Calculated properties

[GGA-PBEsol] MgCdZn2S4 (space group P3m1, No. 156), (11-20) surface, film 9.8 angstroms in thickness: surface energy σ = 0.5 J/m²
[DFT-LDA] V3Bi2 (space group R-3m, No. 166): average volume per atom = 18 Å³/atom
[optB88-vdW] Al5P3Sb2 (space group R3m), (11-20) surface, 4.1 Å film (remark: doubtful: it includes the strain energy of another functional's geometry): surface energy σ = 0.7 J/m²
[DFT-LDA] LaYRh6B2 (space group P4/mmm, No. 123), iridium-on-rhodium substitution (site 3 of 3), Ir doping level: 16.7% (remark: doubtful): density of electronic states g(E) within roughly 0.4 eV on either side of the Fermi level = 0.514 states/eV per atom
[GGA-PBE] stishovite (SiO2) (space group P42/mnm, No. 136), phosphorus-on-oxygen substitution, site fraction 1/16 (remark: doubtful: it includes the strain energy of another functional's geometry): substitution energy E_sub = 9.0 eV
[LAK] LuNbO4 (space group P21, No. 4), (001) surface, film 10.7 angstroms in thickness: E_vac − E_VBM = 4.1 eV
[MACE-MPA-0 (machine-learned potential)] BaSrBi5Sb (space group P4/mmm, No. 123): elastic constant C44 = 14.06 GPa, highest Γ-point phonon frequency of the simulation cell = 111.9 cm-1, Poisson's ratio ν_H in the Hill approximation = 0.366, polycrystalline longitudinal sound velocity = 2.611 km/s, v_t (polycrystal) = 1.198 km/s, Debye temperature (elastic) = 125.1 K
[GGA-PBE] Li4C2SO5 (space group C2, No. 5): calculated electronic band gap = 3.7 eV
[SevenNet-0 (machine-learned potential)] Si3C2Sn (space group P3m1), (11-20) surface, 3.5 Å film: surface energy σ = 0.4 J/m²
[GGA-PBEsol] FeAs2 (space group Pnnm), (010) surface, 9.0 Å film (remark: doubtful): calculated electronic band gap = 0.0 eV [observed: bulk FeAs2 (Pnnm): band gap = 0.22 eV (298 K)]
[Tersoff (force field)] SC16 GaAs, (110) surface, film 7.3 angstroms in thickness (remark: doubtful: the cells may differ in a second way, such as a distortion that only some of them made, so their differences needn't come from the stated change): surface energy σ = 0.8 J/m² [observed: GaAs (zinc-blende, F-43m): surface energy = 0.86 J/m² ((110) face)]
[GGA-PBEsol] Li3Ga2AlO6 (space group C2/m, No. 12): ε(0) = 14
[r²SCAN] TiZrCN (space group P4/mmm, No. 123): length of lattice vector a = 3.206 Å, unit-cell edge length c = 4.435 Å
[GGA-PBE] Be3CdS2Te2 (space group R3m, No. 160), (11-20) surface, film 3.9 angstroms in thickness: surface energy σ = 0.2 J/m²
[GGA-PBEsol] Co3Mn (space group Pm-3m), (111) surface, 7.9 Å film (remark: doubtful): calculated electronic band gap = 0.0 eV
[r²SCAN+D3(BJ)-ATM] Sc4YN5 (space group C2/m), C substituting for N (next to 4 Sc and 2 Y), 6.67% C (remark: doubtful: the cell isn't fully relaxed): net spin magnetic moment per cell = 0.637 Bohr magnetons, largest atomic spin magnetic moment = 0.273 Bohr magnetons